Calculations on a free-standing (110) film of 9 cation layers cut from rock salt (Fm-3m) GaN (bare) with r2SCAN+rVV10 (remark: this method missed its lab check; it may have no barrier to the lower form; only metastable) yield a cation layer 1–2 spacing change vs. bulk (layer 1 at surface, avg. of both sides) of -12.9 %, a cation layer 2–3 spacing change vs. bulk (layer 1 at surface, avg. of both sides) of 9.4 %, a cation layer 3–4 spacing change vs. bulk (layer 1 at surface, avg. of both sides) of -3.6 % and a cation layer 4–5 spacing change vs. bulk (layer 1 at surface, avg. of both sides) of 1.1 %.
Calculations on an unsupported 5-cation-layer Hf0.5Zr0.5O2 (111) slab cleaved from the monoclinic P21/c phase (alternating Hf and Zr planes, 4 O per surface per 49 Å² cell replaced by 2 F each) with r2SCAN+rVV10 (remark: not checked against measurements) yield a cation layer 1–2 spacing change vs. bulk (layer 1 at surface, avg. of both sides) of 2.8 % and a cation layer 2–3 spacing change vs. bulk (layer 1 at surface, avg. of both sides) of -0.1 %.
Calculations on a free-standing (100) film of 6 cation layers cut from cubic (fluorite, Fm-3m) CeO2 (with 1 HCl taken up on each face per 29 Å² cell) with r2SCAN+rVV10 (remark: not checked against measurements) yield a cation layer 1–2 spacing change vs. bulk (layer 1 at surface, avg. of both sides) of -0.8 %, a cation layer 2–3 spacing change vs. bulk (layer 1 at surface, avg. of both sides) of 0.2 % and a cation layer 3–4 spacing change vs. bulk (layer 1 at surface, avg. of both sides) of 0.0 %.